DFT results

With r2SCAN+rVV10, we obtain for Cu6BC5N2 (space group P3m1) a shear modulus of 95 GPa and a Young's modulus of 234 GPa. With r²SCAN, we obtain for Y12Si24N43 (space group Cmm2) a formation energy of -1.5 eV per atom. Calculations on Mo3Hg2I5Br3 (space group P-1) with r2SCAN+rVV10 yield a shear modulus of 5 GPa and a Young's modulus of 14 GPa. Calculations on a (0001)-oriented surface of Nb6Li5CsO12 (space group P-3) with r²SCAN yield an ionization energy of 1.8 eV. With r²SCAN, we obtain for GaIn3N4 (space group I-42m) a density of 6.76 g/cm³, an energy above competing phases of 33 meV/atom and a cohesive energy of 3.84 eV/atom. With r²SCAN, we obtain for Ti8Ba4As8O3 (space group P4/mmm) a shear modulus of 44 GPa and a Young's modulus of 110 GPa. Calculations on the (0001) surface of LiMg2(OH)2F3 (space group P3m1) (against: CdTe) with r2SCAN+rVV10 yield a semilocal ionisation energy of 5.02 eV and a semilocal electron affinity of 0.43 eV. With r²SCAN, we obtain for the (11-28) surface of WTeS (space group P63mc) a surface energy of 0.7 J/m².